DFT results

monoclinic Li$_2$MgUS$_4$ [No. 10] by DFT-r2SCAN → zz component of the Mg electric-field-gradient tensor in its principal axis system 0.143 ×10²¹ V/m², η of the EFG at Mg 0.64, absolute value of eQV_zz/h at the magnesium nucleus 0.688 MHz, highest NQR transition frequency for Mg 0.193 MHz